| Formula | Case | Functional | Remark | Result |
|---|---|---|---|---|
| InGaZnO4 (amorphous, low density, 4.75 g/cm³) | Zn atom (bonded to 4 O; 3.83 Å from the defect) at interstitial H (charge -1; as H on metal; nearest metals Ga at 1.6 Å, Zn at 2.4 Å, Ga at 3.3 Å, Zn at 3.4 Å and Zn at 3.5 Å) | HSE06 on r2SCAN geometries | such values missed their lab check; a learned potential made the glass; usually not the lowest form at this charge | ⁶⁷Zn quadrupolar coupling constant C_Q 24.8 MHz |
| c-Si | Al–Au complex (Al_Si–Au_Si), charge -1, spin 1/2, about Cs symmetry, nucleus: Si with 4 Si at 2.36 Å, 3.82 Å from the atom with the most spin, mean of 2 alike | PBEsol on HSE06 geometries | the isotropic part lacks core polarization | ²⁹Si a_iso -22.6 MHz; axial spin-dipolar term b of the ²⁹Si A-tensor (A∥ = a_iso + 2b) -3.89 MHz |
| Zintl phase NaTl | relaxed using the r2SCAN functional | LAK | the lattice has imaginary phonons at 295 K in one or more functionals | resistivity–mean free path product, constant-λ approximation 26.0 ×10⁻¹⁶ Ω m² |
| MoSe2 (4 layers, AbA BcB CaC BcB from bottom to top) | stacking listed bottom to top, anions in uppercase | r2SCAN+rVV10 | - | lattice parameter fixed to that of the isolated monolayer 3.302 angstrom; potential step (top vacuum minus bottom vacuum) -49.7 mV; out-of-plane 2D polarization (positive upward) -0.440 pC/m |
| hydrolysis of the Si–F bond in Si(SiH3)3–F (a cluster model of halogen-etched silicon) in aqueous solution | model with 3 extra explicit waters, reacting associatively in pure water | ωB97M-V/SMD//B3LYP-D4 | this method missed its lab check; the change with temperature is unreliable | activation free energy at 80 °C (largest rise from the reactants or any earlier minimum) 87.9 kJ/mol; log₁₀(k_TST/s⁻¹) per bond (pure H₂O, 80 °C) -0.1; activation free energy at 160 °C (largest rise from the reactants or any earlier minimum) 102.6 kJ/mol; log₁₀(k_TST/s⁻¹) per bond (pure H₂O, 160 °C) 0.6 |
| amorphous indium gallium zinc oxide with an atomic ratio of In:Ga:Zn = 1:3:2 | O atom (neighbours Ga at 1.85 Å (which has 4 O), Ga at 1.85 Å (3 O), Zn at 1.98 Å (4 O); 2.8 Å from the defect) at an O vacancy holding one H (charge 0; as H on metal; the missing O was bonded to 2 Ga and 1 Zn; nearest metals Ga at 1.7 Å, Zn at 2.0 Å, Ga at 2.8 Å, Ga at 3.3 Å and Ga at 3.3 Å) | HSE06 on r2SCAN geometries | a learned potential made the glass; it may ionize in a larger cell; this form is never the stable one in HSE06 | l = 0 component of the spin population in the atom's PAW augmentation sphere 0.009 electrons; atomic p spin population (PAW sphere) 0.059 electrons |
| pristine TiN (100) facet | surface N atom (bonded to 5 Ti, and to Ti of the adsorbate; 0.1 Å above the adsorbate-free surface's top heavy atom) beside intact adsorbed TiCl4, adsorbate coverage of 0.86 per nm² | r2SCAN+rVV10 | - | smallest bond length d(N–Ti) 2.05 angstrom; largest bond length d(N–Ti) 2.19 angstrom; distance from surface N to the bonded Ti atom of the adsorbate 1.95 angstrom |
| amorphous indium gallium zinc oxide with an atomic ratio of In:Ga:Zn = 1:3:6 | Zn atom (bonded to 5 O; 3.63 Å from the defect) at interstitial H (charge +1; as a hydroxyl; nearest metals Zn at 2.4 Å, Zn at 2.5 Å, Zn at 2.7 Å, Ga at 2.9 Å and In at 2.9 Å) | LAK on r2SCAN geometries | such values missed their lab check; a learned potential made the glass | ⁶⁷Zn quadrupolar coupling constant C_Q -15.8 MHz |
| gas-phase reaction Ti(nBu)(NMe2)3 → Ti(NMe2)3 + nBu | - | ωB97M(2)//PBE0-D3(BJ) | - | ΔH_diss(298 K) of the bond 267.0 kJ/mol |
| the gas-phase dissociative ionization e⁻ + GeF2Cl → GeF2⁺ + Cl + 2 e⁻ | - | r2SCAN-D4//ωB97X-D3(BJ) | not checked against measurements | thermodynamic threshold (T = 0 K) 13.23 eV |
| a-Al2O3 (7.2 OH/nm²) | reaction O-H* + MoO2Cl2 → O-MoO2Cl* + HCl at a full inhibitor layer of 1,2-ethanedithiol (bound by ethanedithiol + OH* → C2H5S2* + H2O; 2.7 per nm²), less one molecule per cell,, 1.11 nm² of surface per supercell | rev-vdW-DF2//r2SCAN+rVV10 | not checked against measurements; one patch of a glass that a learned potential made; the slab has a lower form | energy of the transition state with respect to the separated reactants -0.29 eV; E_a from the adsorbed state 1.02 eV; energy of the adsorbed products relative to the separated reactants -0.88 eV; overall reaction energy, separated reactants to separated products -0.31 eV |
| the reaction CHOH* → HCO* + H* on Ru/Si-terminated CsCl-type RuSi(110) | - | optB88-vdW//rev-vdW-DF2 | not checked against measurements | ΔE of reaction with adsorbates at infinite separation -0.18 eV |